Calculated properties

Mg$_3$Al$_{14}$O$_{24}$ (Cm), at 600 kelvin
functional: DFT-r2SCAN
ω at 50% κ$_{ph}$ accumulation (100 nm grains): 118 cm⁻¹
ω at 90% κ$_{ph}$ accumulation (100 nm grains): 240 cm⁻¹